First-principles data

[r²SCAN] Pt5Zn2Sn (space group I4/mmm): E_form = -0.46 eV per atom
[r²SCAN] aluminum: E_form = 0.00 eV per atom
[r²SCAN+rVV10] ordered W0.75Mo0.25Se2 (space group P-6m2): E_form = -0.65 eV per atom
[r²SCAN+U] Mg2CoTa2O8 (space group C2/c): E_form = -2.89 eV per atom
[r²SCAN+rVV10] V3O7(OH) (space group P2_1/m): E_form = -2.30 eV per atom
[r²SCAN] TaNi5Zn2 (space group I4/mmm): E_form = -0.30 eV per atom
[r²SCAN+rVV10] 3R-LiTiS2 (space group R-3m): E_form = -1.64 eV per atom
[r²SCAN] Ba8In2Ga (space group P-1): E_form = -0.33 eV per atom
[r²SCAN] Pb3CrO6 (space group Cmc2_1): E_form = -1.57 eV per atom
[r²SCAN+rVV10] NaFeAlH6 (space group P312): E_form = -0.21 eV per atom
[r²SCAN] MnPt5 (space group Cmmm): E_form = -0.36 eV per atom
[r²SCAN+rVV10] KAu4Ga4 (space group P4_2/nmc): E_form = -0.27 eV per atom
[r²SCAN+rVV10] ordered CdTe0.25Se0.75 (space group R3m): E_form = -0.66 eV per atom
[HSE06+D3] InSb3Te6 (space group R3m): E_form = -0.18 eV per atom
[r²SCAN] distrontium iridium tetroxide (space group I4/mmm): E_form = -2.17 eV per atom
[r²SCAN] CaZnSi3O8 (space group P-1): E_form = -2.91 eV per atom
[r²SCAN+rVV10] TiTa6Mo5 (space group P4/mmm): E_form = -0.14 eV per atom
[r²SCAN+rVV10] As2TeS2 (space group C2/m): E_form = -0.09 eV per atom
[r²SCAN+U] K5V3F14 (space group P4/mnc): E_form = -3.21 eV per atom
[r²SCAN+rVV10] ordered Mg0.2Hg0.8Se (space group I-4): E_form = -0.46 eV per atom
[r²SCAN] Co3Ga (space group P6_3/mmc): E_form = -0.01 eV per atom
[r²SCAN+U] Li4CrSbO6 (space group C2): E_form = -2.21 eV per atom
[r²SCAN] RbLuMgS3 (space group Cmcm): E_form = -1.91 eV per atom
[HSE06] NaGe2N3 (space group Cmc2_1): E_form = -0.24 eV per atom
[r²SCAN] CePt3B (space group P4mm): E_form = -0.97 eV per atom
[r²SCAN] Ca3Al2N4 (space group C2/c): E_form = -1.33 eV per atom
[r²SCAN+rVV10] P2Te2O9 (space group Cc): E_form = -1.81 eV per atom [measured: formation enthalpy -2264.4 kJ/mol (298 K)]
[r²SCAN] Sr4ZnIr3O12 (space group P-1): E_form = -1.90 eV per atom
[HSE06] Pb3Zn3V2TeO14 (space group P321): E_form = -1.70 eV per atom
[HSE06] orthorhombic perovskite samarium scandate: E_form = -3.67 eV per atom
[rev-vdW-DF2] Ti2Ge (space group P-62m): E_form = -0.63 eV per atom
[optB86b-vdW] InGeSe (space group R-3m): E_form = -0.32 eV per atom